Computed values

compound & case & functional & remark & distance of closest approach at 1 eV [angstrom] & distance of closest approach at 3 eV [angstrom] & distance of closest approach at 10 eV [angstrom] & distance of closest approach at 30 eV [angstrom] & distance of closest approach at 100 eV [angstrom] & distance of closest approach at 300 eV [angstrom] \\
\hline
Na + K system (two neutral atoms in free space) & lowest electronic state found, head-on collision, by centre-of-mass energy & scalar-relativistic LDA & not checked against measurements & 2.070 & 1.792 & 1.477 & 1.190 & 0.849 & 0.606 \\